DFT results

| formula | space group | system | functional | remark | result |
|---|---|---|---|---|---|
| MgLaScCd | F-43m | - | TASK | - | mean density of states in a window of roughly ±0.2 eV centred on EF 0.929 states/eV per atom; mean Fermi velocity ⟨vF⟩ 2.963 10⁵ m/s |
| MgRuZn | Imma | - | optB86b-vdW | - | mean density of states in a window of roughly ±0.2 eV centred on EF 0.494 states/eV per atom |
| Ru3Zn2Si | Cmmm | on the lattice of Ru3Al2Si | r²SCAN+rVV10 | - | mean density of states in a window of roughly ±0.2 eV centred on EF 0.950 states/eV per atom |
| IrAl2 | P-62m | - | DFT-HSE06 | - | mean density of states in a window of roughly ±0.2 eV centred on EF 0.183 states/eV per atom |
| ZrMoN | P4/nmm | - | DFT-HSE06 | - | mean density of states in a window of roughly ±0.2 eV centred on EF 0.325 states/eV per atom |
| RuO2 | P42/mnm | +3% biaxial strain in the (110) plane | WC | - | mean density of states in a window of roughly ±0.2 eV centred on EF 0.617 states/eV per atom |
| ZnCd2 | Fm-3m | - | DFT-PBEsol | doubtful | mean density of states in a window of roughly ±0.2 eV centred on EF 0.341 states/eV per atom; mean Fermi velocity ⟨vF⟩ 13.11 10⁵ m/s |
| Ta3VC2Si2 | Pm | - | DFT-HSE06 | - | mean density of states in a window of roughly ±0.2 eV centred on EF 0.372 states/eV per atom |
| Pt3Au2Cu | P-3m1 | - | DFT-PBEsol | - | mean density of states in a window of roughly ±0.2 eV centred on EF 0.553 states/eV per atom; polycrystalline shear modulus in the Voigt-Reuss-Hill approximation 58.09 GPa; E_VRH 160.7 GPa; elastic stiffness coefficient c11 362.0 GPa; elastic stiffness coefficient c12 179.4 GPa; elastic stiffness coefficient c13 169.8 GPa |
| TiNbAl | P6_3/mmc | - | DFT-r2SCAN | - | mean density of states in a window of roughly ±0.2 eV centred on EF 0.422 states/eV per atom; orientationally averaged unscreened plasma frequency 3.223 eV; in-plane Drude plasma frequency 2.922 eV; c-axis unscreened plasma energy 3.752 eV; direction-averaged ρλ 20.55 10⁻¹⁶ Ω m²; resistivity–mean free path product in the basal plane 26.07 10⁻¹⁶ Ω m² |
| YTaN2 | R-3m | - | DFT (LDA) | - | mean density of states in a window of roughly ±0.2 eV centred on EF 0.340 states/eV per atom; mean Fermi velocity ⟨vF⟩ 6.280 10⁵ m/s; orientationally averaged unscreened plasma frequency 5.893 eV; in-plane Drude plasma frequency 6.309 eV; c-axis unscreened plasma energy 4.959 eV; direction-averaged ρλ 10.36 10⁻¹⁶ Ω m² |
| HfNb2TaC4 | Pmm2 | - | DFT-PBEsol | - | mean density of states in a window of roughly ±0.2 eV centred on EF 0.329 states/eV per atom; polycrystalline shear modulus in the Voigt-Reuss-Hill approximation 219.9 GPa; E_VRH 532.9 GPa; ν (Hill average) 0.211; vL (polycrystal) 7.413 km/s; polycrystalline transverse sound velocity 4.484 km/s |
| Ta2W3Nb2 | R-3m | - | optB88-vdW | - | mean density of states in a window of roughly ±0.2 eV centred on EF 0.840 states/eV per atom |
| AgNiIn3 | P3m1 | - | r²SCAN+rVV10 | - | mean density of states in a window of roughly ±0.2 eV centred on EF 0.223 states/eV per atom |
| WRu | R3 | lattice fixed to that of WMo | DFT-HSE06 | - | mean density of states in a window of roughly ±0.2 eV centred on EF 0.631 states/eV per atom |
| Ca2Li3Ga | Cm | on the lattice of Ca2Au3Ga | optB88-vdW | - | mean density of states in a window of roughly ±0.2 eV centred on EF 0.659 states/eV per atom |
| Y4P3Sb | Cmmm | - | DFT-HSE06 | - | mean density of states in a window of roughly ±0.2 eV centred on EF 0.069 states/eV per atom; polycrystalline shear modulus in the Voigt-Reuss-Hill approximation 56.60 GPa; E_VRH 138.0 GPa; ν (Hill average) 0.220; vL (polycrystal) 5.696 km/s; polycrystalline transverse sound velocity 3.415 km/s |
| MoAgGa2 | P4/mmm | - | SCAN | - | mean density of states in a window of roughly ±0.2 eV centred on EF 0.468 states/eV per atom |
| ScAgCuIn | F-43m | +2% (001) biaxial strain, out-of-plane dimension fixed | DFT-HSE06 | - | mean density of states in a window of roughly ±0.2 eV centred on EF 0.312 states/eV per atom; mean Fermi velocity ⟨vF⟩ 7.234 10⁵ m/s; total energy per atom referenced to zero strain 8.454 meV/atom; mean in-plane stress σ∥ (positive = tensile) 3.498 GPa |
| LaCuAl5 | P4/mmm | - | LDA (VWN)+SOC | - | mean density of states in a window of roughly ±0.2 eV centred on EF 0.393 states/eV per atom |
| Hf3Zr | Pmm2 | - | TPSS | - | mean density of states in a window of roughly ±0.2 eV centred on EF 0.843 states/eV per atom; mean Fermi velocity ⟨vF⟩ 3.343 10⁵ m/s |
| Pt5AlSn | P4/mmm | - | MS-PBEl | - | mean density of states in a window of roughly ±0.2 eV centred on EF 0.443 states/eV per atom |
| Ag3BiSe4 | P-43m | - | DFT-r2SCAN | - | mean density of states in a window of roughly ±0.2 eV centred on EF 0.548 states/eV per atom |
| Gd3GaO | Pm-3m | under uniaxial strain of -3.6% in the [001] direction | PBEsol+U | not the ground state | mean density of states in a window of roughly ±0.2 eV centred on EF 0.499 states/eV per atom; spin polarization near EF 28.52 %; highest spin magnetic moment among all atomic sites 6.991 μ_B; total energy per atom referenced to zero strain 13.40 meV/atom; axial stress under uniaxial loading (tensile positive) -5.896 GPa |